Calculations on Rb₃CuI₂ (space group No. 71) with DFT (PBEsol) yield a K0 of 10 GPa.
With SevenNet-l3i5 (machine-learned potential), we obtain for ScAlO₃ (space group No. 221) a K0 of 219 GPa. Experimentally, ScAlO3 (GdFeO3-type perovskite, Pnma) has a bulk modulus of 218 GPa (isothermal, from high-pressure compression).
With DFT (PBEsol), we obtain for CdPb₂SSe₂ (space group No. 36) a K0 of 39 GPa.
With hybrid DFT (HSE06), we obtain for VPd5Zn (space group P4/mmm) a K0 of 157 GPa.
Calculations on MgYZnGa (space group No. 216) with PET-MAD-S 1.6 (machine-learned potential) yield a K0 of 61 GPa.
Calculations on ordered Ba₀.₂₅Sr₀.₅Ca₀.₂₅Te (space group No. 10) with DFT (PBEsol) yield a K0 of 36 GPa.
With PET-OMat-S (machine-learned potential), we obtain for NbVPt₂ (space group No. 123) a K0 of 227 GPa.
With rVV10, we obtain for NbTiMoS6 (space group P3m1) a K0 of 52 GPa.
With MACE-MPA-0 (machine-learned potential), we obtain for Hf₃TiCN₂ (space group No. 107) a K0 of 231 GPa.
Calculations on ZnZrTa (space group No. 67) with DFT (PBEsol) yield a K0 of 127 GPa.
With hybrid DFT (HSE06), we obtain for SrAg4P2 (space group R-3m) a K0 of 68 GPa.
With AM05, we obtain for RbLiTlSb (space group No. 160) a K0 of 15 GPa.
With DFT (PBEsol), we obtain for Cs₂CdCl₃I (space group No. 107) a K0 of 15 GPa.
With DFT (PBEsol), we obtain for Ga₄Al₂As₃P₃ (space group No. 156) a K0 of 77 GPa.
Calculations on Ir₃S₈ (space group No. 148) with DFT (r2SCAN) yield a K0 of 125 GPa.
With SevenNet-l3i5 (machine-learned potential), we obtain for BiGaO₂S (space group No. 99) a K0 of 86 GPa.
Calculations on Ru₂CuAl₃ (space group No. 156) with DFT (PBEsol) yield a K0 of 164 GPa.
Calculations on Rh2In3 (space group P-3m1) with hybrid DFT (HSE06) yield a K0 of 129 GPa.
Calculations on Cd₂PtAg (space group No. 47) with DFT (r2SCAN) yield a K0 of 114 GPa.
Calculations on Zr2MoRh (space group P4/mmm) with SevenNet-l3i5 (machine-learned potential) yield a K0 of 156 GPa.
Calculations on Pt₃In₄ (space group No. 166) with MACE-MPA-0 (machine-learned potential) (remark: doubtful: the cell is unstable against strain in DFT) yield a K0 of 104 GPa.
Calculations on Cd₂ZnS₂Te (space group No. 44) with Stillinger-Weber (force field) yield a K0 of 65 GPa.
Calculations on AgCuIn₂S₂Te₂ (space group No. 5) with MACE-MPA-0 (machine-learned potential) yield a K0 of 45 GPa.
With DFT (PBEsol), we obtain for ScYN₂ (space group No. 99) a K0 of 183 GPa.
With DFT (PBEsol), we obtain for Y₂ZnAl (space group No. 123) a K0 of 68 GPa.
Calculations on Mg₂CuPt₃Zn₆ (space group No. 44) with DFT (PBEsol) yield a K0 of 121 GPa.
Calculations on HfNi₆Sn (space group No. 123) with PET-OMat-S (machine-learned potential) yield a K0 of 179 GPa.
Calculations on Sr₂TlTaO₆ (space group No. 12) with MACE-MPA-0 (machine-learned potential) yield a K0 of 127 GPa.
Calculations on HgCd₂S₂Se (space group No. 160) with DFT (PBEsol) yield a K0 of 57 GPa.
Calculations on Sc2TaPt3 (space group Immm) with DFT (PBEsol) yield a K0 of 169 GPa.
With LDA+U, we obtain for K₂ZrTeO₆ (space group No. 225) a K0 of 177 GPa.
Calculations on CoAlCu (space group No. 107) with DFT (r2SCAN) yield a K0 of 177 GPa.